First-principles data

ScMgSn4 [I4/mcm] by r²SCAN -> average Bader charge of Sc 1.43 e, average Bader charge of Mg 1.54 e, average Bader charge of Sn -0.74 e
CuNi5S8 [F-43m, No. 216] by r²SCAN -> average Bader charge of Cu 0.60 e, average Bader charge of Ni 0.73 e, average Bader charge of S -0.53 e
Ca2LaAg9 [R-3m, No. 166] by r²SCAN -> average Bader charge of Ca 1.37 e, average Bader charge of La 1.54 e, average Bader charge of Ag -0.48 e
FrLi5(BO3)2 [C2/c, No. 15] by r²SCAN -> average Bader charge of Fr 0.86 e, average Bader charge of Li 0.89 e, average Bader charge of B 2.40 e, average Bader charge of O -1.68 e
Sr2Pd3AuBi4 [P-4m2, No. 115] by r²SCAN+rVV10 -> average Bader charge of Sr 1.44 e, average Bader charge of Pd -0.69 e, average Bader charge of Au -0.74 e, average Bader charge of Bi -0.02 e
BaSbTe3 [P212121] by r²SCAN+rVV10 -> average Bader charge of Ba 1.38 e, average Bader charge of Sb 0.62 e, average Bader charge of Te -0.67 e
C11H18N8O3 [Pmn2_1, No. 31] by r²SCAN+rVV10 -> average Bader charge of C 0.92 e, average Bader charge of H 0.23 e, average Bader charge of O -1.23 e, average Bader charge of N -1.33 e
Zr4In5Ga2 [P2/m, No. 10] by r²SCAN -> average Bader charge of Zr 1.10 e, average Bader charge of In -0.54 e, average Bader charge of Ga -0.86 e
cubic La2O3 [Ia-3] by r²SCAN -> average Bader charge of La 2.10 e, average Bader charge of O -1.40 e
Mg3In2Ga2 [P-1] by r²SCAN -> average Bader charge of Mg 1.40 e, average Bader charge of In -1.14 e, average Bader charge of Ga -0.96 e
fluorite-type LaH2 [Fm-3m, No. 225] by r²SCAN -> average Bader charge of La 1.58 e, average Bader charge of H -0.79 e
RbYZnS3 [Cmcm] by r²SCAN+rVV10 -> average Bader charge of Rb 0.83 e, average Bader charge of Y 2.03 e, average Bader charge of Zn 0.85 e, average Bader charge of S -1.24 e
NiV2O6 [P-31m, No. 162] by r²SCAN+U -> average Bader charge of Ni 1.46 e, average Bader charge of V 2.38 e, average Bader charge of O -1.03 e
Hf2MnFe [P4/mmm] by r²SCAN -> average Bader charge of Hf 1.08 e, average Bader charge of Mn -0.95 e, average Bader charge of Fe -1.22 e
Sr2Ru12P7 [P-6, No. 174] by r²SCAN -> average Bader charge of Sr 1.33 e, average Bader charge of Ru -0.03 e, average Bader charge of P -0.33 e
VMo14Cr [P4/mmm, No. 123] by r²SCAN -> average Bader charge of V 0.76 e, average Bader charge of Mo -0.07 e, average Bader charge of Cr 0.23 e
Ni4Pd5 [Immm, No. 71] by r²SCAN -> average Bader charge of Ni 0.28 e, average Bader charge of Pd -0.23 e
FeV2O4 [C2/c, No. 15] by r²SCAN+U -> average Bader charge of Fe 1.44 e, average Bader charge of V 1.93 e, average Bader charge of O -1.32 e
C12H18N2O4 [P-1] by r²SCAN+rVV10 -> average Bader charge of C 0.41 e, average Bader charge of H 0.12 e, average Bader charge of O -1.25 e, average Bader charge of N -1.09 e
C6H5N2O6Rb [P2_1/c, No. 14] by r²SCAN+rVV10 -> average Bader charge of Rb 0.91 e, average Bader charge of C 0.25 e, average Bader charge of O -0.76 e, average Bader charge of N 0.29 e, average Bader charge of H 0.31 e
Mg5Ag6Ge [Immm, No. 71] by r²SCAN -> average Bader charge of Mg 1.56 e, average Bader charge of Ag -1.25 e, average Bader charge of Ge -0.32 e
SrCoRuAs2 [I-4m2, No. 119] by r²SCAN -> average Bader charge of Sr 1.43 e, average Bader charge of Co 0.09 e, average Bader charge of Ru -0.24 e, average Bader charge of As -0.64 e
CaCrC [P4/nmm, No. 129] by r²SCAN+rVV10 -> average Bader charge of Ca 1.09 e, average Bader charge of Cr 0.87 e, average Bader charge of C -1.96 e
NiPd2Pt [P4mm, No. 99] by r²SCAN -> average Bader charge of Ni 0.43 e, average Bader charge of Pd -0.07 e, average Bader charge of Pt -0.29 e
Ni3Pd5 [Cmmm, No. 65] by r²SCAN -> average Bader charge of Ni 0.31 e, average Bader charge of Pd -0.19 e
Rb2ThF7 [C2/c] by r²SCAN -> average Bader charge of Rb 0.92 e, average Bader charge of Th 3.03 e, average Bader charge of F -0.70 e
Sc2Ru12Si7 [P-6, No. 174] by r²SCAN -> average Bader charge of Sc 1.69 e, average Bader charge of Ru -0.65 e, average Bader charge of Si 0.63 e
Sr3Cu2As4 [C2/m, No. 12] by r²SCAN -> average Bader charge of Sr 1.44 e, average Bader charge of Cu -0.09 e, average Bader charge of As -1.03 e
FrPtSb [P2_1/c, No. 14] by r²SCAN+rVV10 -> average Bader charge of Fr 0.74 e, average Bader charge of Pt -0.87 e, average Bader charge of Sb 0.13 e
EuAs2O6 [P-31m, No. 162] by r²SCAN -> average Bader charge of Eu 1.78 e, average Bader charge of As 2.81 e, average Bader charge of O -1.24 e
Ca5Al2N4 [Cmce, No. 64] by r²SCAN -> average Bader charge of Ca 1.40 e, average Bader charge of Al 1.15 e, average Bader charge of N -2.22 e
NaGdOSe [I-4m2, No. 119] by r²SCAN -> average Bader charge of Na 0.84 e, average Bader charge of Gd 2.04 e, average Bader charge of O -1.39 e, average Bader charge of Se -1.49 e